First-principles data

ordered Ga0.8Al0.2P (Imm2, #44) by PBEsol → formation energy -0.44 eV atom⁻¹
Ag3VTe4 (P-43m, #215) by PBEsol → formation energy -0.07 eV atom⁻¹
CdSn4Te5 (I4/mmm, #139) by PET-OMat-S (machine-learned potential) → formation energy -0.29 eV atom⁻¹
WZrS2Se2 (P3m1) by LDA (remark: doubtful: it includes the strain energy of another functional's geometry) → formation energy -0.99 eV atom⁻¹
BaZnMgTe3 (Cmcm, #63) by PBEsol → formation energy -0.85 eV atom⁻¹
Cr6AlGaN2 (Fm-3m, #225) by rMS-RPBEl → formation energy -0.08 eV atom⁻¹
Sr2AuAs (Fm-3m, #225) by r2SCAN → formation energy -1.12 eV atom⁻¹
ordered Hf0.5Zr0.5Ga (Amm2, #38) by PBEsol → formation energy -0.63 eV atom⁻¹
Re4S4Te3Se (R3m) by HSE06 → formation energy -0.49 eV atom⁻¹
Al3As2P (P3m1, #156) by r2SCAN → formation energy -0.66 eV atom⁻¹
Zn2LaAs2 (P-3m1, #164) by r2SCAN → formation energy -0.81 eV atom⁻¹
ZrAuAl5 (P4/mmm, #123) by PBEsol → formation energy -0.32 eV atom⁻¹